{"formula": "rammelsbergite (nickel diarsenide)", "sg": "Pnnm, No. 58", "xc": "r²SCAN", "electron-phonon coupling constant λ": 0.228, "electrons' mean free path at 300 K [nm]": 12.29}
{"formula": "cubic CuNbTi2", "sg": "Fm-3m, No. 225", "xc": "r²SCAN", "electron-phonon coupling constant λ": 0.556, "electrons' mean free path at 300 K [nm]": 2.789}
{"formula": "hexagonal B4TiV", "sg": "P6/mmm, No. 191", "case": "1 + 1 superlattice", "xc": "r²SCAN", "electron-phonon coupling constant λ": 0.301, "electrons' mean free path at 300 K [nm]": 12.18}
{"formula": "orthorhombic Ag3Mo2Pt3", "sg": "Amm2, No. 38", "xc": "GGA-PBEsol", "remark": "doubtful", "electron-phonon coupling constant λ": 0.663, "electrons' mean free path at 300 K [nm]": 1.360}
{"formula": "ZrV2Mo3", "sg": "Cmmm", "xc": "r²SCAN", "electron-phonon coupling constant λ": 0.653, "electrons' mean free path at 300 K [nm]": 4.757}
{"formula": "orthorhombic Cu3Pt", "sg": "Cmmm, No. 65", "case": "on the lattice of PtPd3", "xc": "r²SCAN", "electron-phonon coupling constant λ": 0.278, "electrons' mean free path at 300 K [nm]": 12.43}
{"formula": "orthorhombic CHfV", "sg": "Pmn21, No. 31", "xc": "r²SCAN", "electron-phonon coupling constant λ": 0.809, "electrons' mean free path at 300 K [nm]": 2.159}
{"formula": "TaIrRhNi", "sg": "Pmmm", "xc": "r²SCAN", "electron-phonon coupling constant λ": 0.309, "electrons' mean free path at 300 K [nm]": 6.949}
{"formula": "NbHfB2", "sg": "Amm2", "xc": "r²SCAN", "electron-phonon coupling constant λ": 0.332, "electrons' mean free path at 300 K [nm]": 9.236}
{"formula": "orthorhombic VH (vanadium monohydride)", "sg": "Cccm, No. 66", "case": "on the lattice of TaH", "xc": "r²SCAN", "electron-phonon coupling constant λ": 0.562, "electrons' mean free path at 300 K [nm]": 3.345}
{"formula": "orthorhombic Cu3Ni", "sg": "Pmm2, No. 25", "case": "on the lattice of Cu3Al", "xc": "r²SCAN", "electron-phonon coupling constant λ": 0.130, "electrons' mean free path at 300 K [nm]": 21.42}
{"formula": "fluorite-type lanthanum dihydride", "case": "+3% biaxial strain in the (110) plane", "xc": "r²SCAN", "electron-phonon coupling constant λ": 0.283, "electrons' mean free path at 300 K [nm]": 7.180}
{"formula": "H-phase AlNTi2", "case": "+2.25% shear strain between [0001] and [11-20]", "xc": "GGA-PBEsol", "electron-phonon coupling constant λ": 0.270, "electrons' mean free path at 300 K [nm]": 8.496}
{"formula": "monoclinic C4Hf2NbTa", "sg": "P2/m, No. 10", "case": "on the lattice of Ti2TaNbC4", "xc": "r²SCAN", "electron-phonon coupling constant λ": 0.484, "electrons' mean free path at 300 K [nm]": 8.390}
{"formula": "tetragonal CuTiW", "sg": "P4/nmm, No. 129", "case": "+3.6% biaxial strain in the (110) plane", "xc": "GGA-PBEsol", "electron-phonon coupling constant λ": 0.324, "electrons' mean free path at 300 K [nm]": 8.220}
{"formula": "orthorhombic Cu2Mo2RhRu3", "sg": "Amm2, No. 38", "xc": "r²SCAN", "electron-phonon coupling constant λ": 0.482, "electrons' mean free path at 300 K [nm]": 5.205}
{"formula": "ScMo2B4", "sg": "Immm", "xc": "r²SCAN", "electron-phonon coupling constant λ": 0.404, "electrons' mean free path at 300 K [nm]": 9.541}
{"formula": "PtNiGe2", "sg": "Pmc21", "xc": "r²SCAN", "electron-phonon coupling constant λ": 0.274, "electrons' mean free path at 300 K [nm]": 9.605}
{"formula": "orthorhombic BaGeSrZn", "sg": "Amm2, No. 38", "xc": "r²SCAN", "remark": "doubtful", "electron-phonon coupling constant λ": 0.594, "electrons' mean free path at 300 K [nm]": 2.376}
{"formula": "MgScRh4", "sg": "F-43m", "case": "on the lattice of MgLaRh4", "xc": "GGA-PBEsol", "electron-phonon coupling constant λ": 0.722, "electrons' mean free path at 300 K [nm]": 2.706}
{"formula": "cubic AuNb6Ta", "sg": "Pm-3, No. 200", "xc": "r²SCAN", "remark": "doubtful", "electron-phonon coupling constant λ": 1.588, "electrons' mean free path at 300 K [nm]": 0.977}
{"formula": "orthorhombic ordered TaAs0.5P0.5", "sg": "Pmc21, No. 26", "case": "on the lattice of Mo2AsP", "xc": "GGA-PBEsol", "electron-phonon coupling constant λ": 0.203, "electrons' mean free path at 300 K [nm]": 10.47}
{"formula": "orthorhombic AgCaCu", "sg": "Imma, No. 74", "xc": "r²SCAN", "remark": "doubtful", "electron-phonon coupling constant λ": 0.384}
{"formula": "orthorhombic Ir2RhZn", "sg": "Pmm2, No. 25", "xc": "r²SCAN", "electron-phonon coupling constant λ": 0.370, "electrons' mean free path at 300 K [nm]": 5.577}